Calculations on aqueous-phase Ge–O bond breaking by the HF2⁻ anion in germanium silicate modeled by the GeF3-OSi(OH)3 cluster (3 additional explicit H₂O, etchant at 1 mol L⁻¹, associative reaction path) with ωB97M-V/SMD//B3LYP-D4 (remark: this method missed its lab check) yield a Gibbs energy of activation at 25 °C taken as the largest increase from the reactants or any preceding minimum of 36.9 kJ mol⁻¹ and a per-bond log10 TST rate (rate in s⁻¹) for 1 M etchant at T = 25 °C of 6.3.

With ωB97M-V/SMD//B3LYP-D4, we obtain for the aqueous-phase reaction of HF, with H3O⁺, on SiF3-H that breaks its Si-H bond (associative mechanism, not the lowest pathway located, 3 additional explicit waters, preformed etchant complex at 1 mol/L) (remark: this method missed its lab check) a Gibbs energy of activation at 25 °C taken as the largest increase from the reactants or any preceding minimum of 73.3 kJ mol⁻¹.

Calculations on the aqueous cleavage of the Ti-O bond of TiF3-OSi(OH)3 (a cluster model of a silicate of Ti) by OH⁻ (3 further explicit waters, etchant at 1 mol/L, hydrolysis) with PBE0-D3(BJ)/SMD//B3LYP-D4 (remark: this method missed its lab check; the metal has fewer neighbors than in many solids, so may react far more easily than its film; the metal may hold too few waters; ωB97M-V's barriers on metals are below measured ones; forms with a further bridge, which can be much lower, were left out) yield a Gibbs energy of activation at 25 °C taken as the largest increase from the reactants or any preceding minimum of 24.2 kJ mol⁻¹ and a per-bond log10 TST rate (rate in s⁻¹) for 1 M etchant at T = 25 °C of 8.5.

Calculations on the aqueous oxidation of the Si-P bond of SiH2(OH)-PH2 (a cluster model of phosphorus-doped silicon) by H2O2 with HF (3 further explicit waters, etchant at 1 mol/L, its parts already together, an alternative to the lowest path found, multistep oxidation) with LC-ωPBE-D3(BJ)/SMD//B3LYP-D4 (remark: this method missed its lab check) yield a Gibbs energy of activation at 25 °C taken as the largest increase from the reactants or any preceding minimum of 127.8 kJ mol⁻¹.

Calculations on the aqueous cleavage of the Si-N bond of Si(NH2)2F-NHSiH3 (a cluster model of silicon nitride) by HF2⁻ (6 further explicit waters, etchant at 1 mol/L, an alternative to the lowest path found, associative path) with ωB97M-V/SMD//B3LYP-D4 (remark: this method missed its lab check; ωB97M-V's Si-N barriers are far below those from measured etch rates) yield a Gibbs energy of activation at 25 °C taken as the largest increase from the reactants or any preceding minimum of 68.2 kJ mol⁻¹.

With r2SCAN-D4/SMD//B3LYP-D4, we obtain for joint attack of aqueous HF and H3O⁺ on cluster-modeled low-k organosilicate (Si(OSiH3)2(OH)-CH3) with Si-C bond rupture (explicit solvation by 3 extra waters, 1 molar etchant in preassociated form, associative channel) (remark: this method missed its lab check) a Gibbs energy of activation at 25 °C taken as the largest increase from the reactants or any preceding minimum of 152.4 kJ mol⁻¹ and a log10(k_Eyring/s⁻¹) per bond at 25 °C with 1 mol/L pre-associated etchant of -13.9.

Calculations on H3O⁺-mediated Al–N bond hydrolysis in AlF2(H2O)–NHAl(OH)2(H2O) (AlN cluster model) in aqueous solution (explicit solvation by 3 extra waters, 1 molar etchant, hydrolytic mechanism) with ωB97M-V/C-PCM//B3LYP-D4 (remark: this method missed its lab check; the metal has fewer neighbors than in many solids, so may react far more easily than its film; the metal may hold too few waters; ωB97M-V's barriers on metals are below measured ones; forms with a further bridge, which can be much lower, were left out) yield a Gibbs energy of activation at 25 °C taken as the largest increase from the reactants or any preceding minimum of 52.7 kJ mol⁻¹ and a per-bond log10 TST rate (rate in s⁻¹) for 1 M etchant at T = 25 °C of 3.6.

With r2SCAN-D4/SMD//B3LYP-D4, we obtain for aqueous Hf-O scission with F⁻ as the etching species (Hf(OH)F2-OHf(OH)3 cluster for HfO2) (3 additional explicit H₂O, etchant at 1 mol L⁻¹, path starting with binding of the new group at the metal center) (remark: this method missed its lab check; the metal has fewer neighbors than in many solids, so may react far more easily than its film; the metal may hold too few waters; ωB97M-V's barriers on metals are below measured ones; forms with a further bridge, which can be much lower, were left out) a Gibbs energy of activation at 25 °C taken as the largest increase from the reactants or any preceding minimum of 68.1 kJ mol⁻¹ and a per-bond log10 TST rate (rate in s⁻¹) for 1 M etchant at T = 25 °C of 0.9.

With ωB97M-V/C-PCM//B3LYP-D4, we obtain for Ge–H cleavage through H3PO4-assisted water attack on GeH3-H in aqueous solution (adduct-free direct pathway, 1 M etchant, 3 added explicit waters) (remark: this method missed its lab check; ωB97M-V's barriers for Ge and SiGe are far above those from measured etch rates) a Gibbs energy of activation at 25 °C taken as the largest increase from the reactants or any preceding minimum of 185.7 kJ mol⁻¹ and a per-bond log10 TST rate (rate in s⁻¹) for 1 M etchant at T = 25 °C of -19.7.

Calculations on the aqueous cleavage of the Si-O bond of SiH(SiH3)2-OH (a cluster model of silicon) by acid hydrolysis with H3O⁺ (3 additional explicit H₂O, etchant at 1 mol L⁻¹, associative reaction path) with DLPNO-CCSD(T)/CBS//B3LYP-D4 plus ωB97M-V/SMD solvation (remark: this method missed its lab check; probably too high, as the hydronium must stay beside the bond) yield a Gibbs energy of activation at 25 °C taken as the largest increase from the reactants or any preceding minimum of 62.0 kJ mol⁻¹ and a per-bond log10 TST rate (rate in s⁻¹) for 1 M etchant at T = 25 °C of 1.9.

Calculations on the aqueous-phase reaction of OH⁻ with Si(OH)3-SiH2SiH3 (Si cluster model) that breaks the Si-Si bond (3 additional explicit H₂O, etchant at 1 mol L⁻¹, associative reaction path) with LC-ωPBE-D3(BJ)/SMD//B3LYP-D4 (remark: this method missed its lab check) yield a Gibbs energy of activation at 25 °C taken as the largest increase from the reactants or any preceding minimum of 49.5 kJ mol⁻¹ and a per-bond log10 TST rate (rate in s⁻¹) for 1 M etchant at T = 25 °C of 4.1.

Calculations on the aqueous cleavage of the Si-O bond of Si-OH at a corner of the cube Si8O12, whose other corners bear H (a cluster model of SiO2) by HF (3 additional explicit H₂O, etchant at 1 mol L⁻¹, associative reaction path) with ωB97M-V/C-PCM//B3LYP-D4 (remark: this method missed its lab check) yield a Gibbs energy of activation at 25 °C taken as the largest increase from the reactants or any preceding minimum of 78.0 kJ mol⁻¹ and a per-bond log10 TST rate (rate in s⁻¹) for 1 M etchant at T = 25 °C of -0.9.

Calculations on In–As bond oxidation in In(OH)2(H2O)-AsH2 (InAs cluster model) by aqueous H2O2 (stepwise oxidation mechanism, 6 additional explicit waters, etchant concentration 1 mol/L) with r2SCAN-D4/SMD//B3LYP-D4 (remark: this method missed its lab check; the metal has fewer neighbors than in many solids, so may react far more easily than its film; the metal may hold too few waters; ωB97M-V's barriers on metals are below measured ones) yield a Gibbs energy of activation at 25 °C taken as the largest increase from the reactants or any preceding minimum of 72.5 kJ mol⁻¹ and a per-bond log10 TST rate (rate in s⁻¹) for 1 M etchant at T = 25 °C of 0.1.

With LC-ωPBE-D3(BJ)/SMD//B3LYP-D4, we obtain for the aqueous cleavage of the Si-N bond of Si(SiH3)2(NH2)-NHSiH3 (a cluster model of silicon-rich nitride) by water (helped by H3PO4) (3 additional explicit H₂O, etchant at 1 mol L⁻¹, associative reaction path) (remark: this method missed its lab check; probably overstates the barrier, as another protonated group would leave first; ωB97M-V's Si-N barriers are far below those from measured etch rates) a Gibbs energy of activation at 25 °C taken as the largest increase from the reactants or any preceding minimum of 40.5 kJ mol⁻¹ and a per-bond log10 TST rate (rate in s⁻¹) for 1 M etchant at T = 25 °C of 5.7.

Calculations on the aqueous cleavage of the Ti-O bond of Ti(OH)3-OTi(OH)3 (a cluster model of TiO2) by H2PO4⁻ (3 further explicit waters, etchant at 1 mol/L, a path on which the metal first binds the new group) with LC-ωPBE-D3(BJ)/SMD//B3LYP-D4 (remark: this method missed its lab check; the metal has fewer neighbors than in many solids, so may react far more easily than its film; the metal may hold too few waters; ωB97M-V's barriers on metals are below measured ones; forms with a further bridge, which can be much lower, were left out) yield a Gibbs free energy barrier at 25 °C (largest rise from the reactants or any preceding minimum, including off-path minima) of 51.0 kJ mol⁻¹ and a per-bond log10 TST rate (rate in s⁻¹) for 1 M etchant at T = 25 °C of 3.9.

Calculations on the aqueous cleavage of the Si-O bond of Si(OH)3-OH by water (helped by F⁻) (3 additional explicit H₂O, etchant at 1 mol L⁻¹, associative reaction path) with r2SCAN-D4/SMD//B3LYP-D4 (remark: this method missed its lab check) yield a Gibbs energy of activation at 25 °C taken as the largest increase from the reactants or any preceding minimum of 71.7 kJ mol⁻¹ and a per-bond log10 TST rate (rate in s⁻¹) for 1 M etchant at T = 25 °C of 0.2.

Calculations on aqueous In-N scission with F⁻ as the etching species (In(OH)2(H2O)-NHIn(OH)2(H2O) cluster for InN) (3 additional explicit H₂O, etchant at 1 mol L⁻¹, path starting with binding of the new group at the metal center) with ωB97M-V/SMD//B3LYP-D4 (remark: this method missed its lab check; the metal has fewer neighbors than in many solids, so may react far more easily than its film; the metal may hold too few waters; ωB97M-V's barriers on metals are below measured ones; forms with a further bridge, which can be much lower, were left out) yield a Gibbs energy of activation at 25 °C taken as the largest increase from the reactants or any preceding minimum of 61.7 kJ mol⁻¹ and a per-bond log10 TST rate (rate in s⁻¹) for 1 M etchant at T = 25 °C of 2.0.

With LC-ωPBE-D3(BJ)/SMD//B3LYP-D4, we obtain for the aqueous oxidation of the In-P bond of In(OH)2(H2O)-PH2 (a cluster model of InP) by Br2 (3 further explicit waters, etchant at 1 mol/L, multistep oxidation) (remark: this method missed its lab check; rough, as its top isn't a saddle; the metal has fewer neighbors than in many solids, so may react far more easily than its film; the metal may hold too few waters; ωB97M-V's barriers on metals are below measured ones) a Gibbs energy of activation at 25 °C taken as the largest increase from the reactants or any preceding minimum of 10.6 kJ mol⁻¹ and a per-bond log10 TST rate (rate in s⁻¹) for 1 M etchant at T = 25 °C of 10.9.

Calculations on the edge-site Si(OH)F-Si bond of a Si10 cluster model of H-terminated Si(100), oxidized in water by a H2O2 + HF mixture (+3 explicit H2O, [etchant] = 1 mol/L, preassociated, alternative to the lowest path, stepwise oxidation) with LC-ωPBE-D3(BJ)/SMD//B3LYP-D4 (remark: this method missed its lab check) yield a Gibbs energy of activation at 25 °C taken as the largest increase from the reactants or any preceding minimum of 88.0 kJ mol⁻¹.

With r2SCAN-D4/SMD//B3LYP-D4, we obtain for cleavage of the Si-C bond in SiF3-CH2OH by aqueous HF, a cluster model for as-deposited and plasma-treated low-k dielectrics (3 additional explicit H₂O, etchant at 1 mol L⁻¹, associative reaction path) (remark: this method missed its lab check) a Gibbs energy of activation at 25 °C taken as the largest increase from the reactants or any preceding minimum of 112.9 kJ mol⁻¹ and a per-bond log10 TST rate (rate in s⁻¹) for 1 M etchant at T = 25 °C of -7.0.

With r2SCAN-D4/SMD//B3LYP-D4, we obtain for the aqueous cleavage of the Sn-O bond of Sn(CH3)2(OH)-OSn(OH)2CH3 (a cluster model of a tin-oxo resist) by H2O2 (keeping its O-O bond) (3 additional explicit H₂O, etchant at 1 mol L⁻¹, path starting with binding of the new group at the metal center) (remark: this method missed its lab check; rough, as its top isn't a saddle; the metal has fewer neighbors than in many solids, so may react far more easily than its film; the metal may hold too few waters; ωB97M-V's barriers on metals are below measured ones; forms with a further bridge, which can be much lower, were left out) a Gibbs energy of activation at 25 °C taken as the largest increase from the reactants or any preceding minimum of 22.4 kJ mol⁻¹ and a per-bond log10 TST rate (rate in s⁻¹) for 1 M etchant at T = 25 °C of 8.9.

With ωB97M-V/C-PCM//B3LYP-D4, we obtain for Ti-O bond scission in Ti(OH)3-OSi(OH)3 (Ti silicate cluster model) by aqueous HF in the presence of H3O⁺ (route starting with metal binding of the new group, in 1 M pre-associated etchant with 3 extra explicit solvent waters) (remark: this method missed its lab check; the metal has fewer neighbors than in many solids, so may react far more easily than its film; the metal may hold too few waters; ωB97M-V's barriers on metals are below measured ones; forms with a further bridge, which can be much lower, were left out) a Gibbs energy of activation at 25 °C taken as the largest increase from the reactants or any preceding minimum of 48.3 kJ mol⁻¹ and a log10(k_Eyring/s⁻¹) per bond at 25 °C with 1 mol/L pre-associated etchant of 4.3.

With ωB97M-V/C-PCM//B3LYP-D4, we obtain for H3PO4-mediated Ge–O cleavage of GeF3-OSiH3 in water (cluster model for the oxide of SiGe) (with 3 extra explicit water molecules and 1 M etchant, via an associative route other than the lowest route identified) (remark: this method missed its lab check; rough, as a constrained structure stands in for a saddle) a Gibbs energy of activation at 25 °C taken as the largest increase from the reactants or any preceding minimum of 57.9 kJ mol⁻¹.

Calculations on aqueous H2O2 oxidation of Si–H in SiH2(SiH3)-H with NH3 present, a cluster model of Si (stepwise oxidation by 1 molar preassociated etchant with 3 added explicit waters) with LC-ωPBE-D3(BJ)/SMD//B3LYP-D4 (remark: this method missed its lab check) yield a Gibbs energy of activation at 25 °C taken as the largest increase from the reactants or any preceding minimum of 131.8 kJ mol⁻¹ and a log10(k_Eyring/s⁻¹) per bond at 25 °C with 1 mol/L pre-associated etchant of -10.3.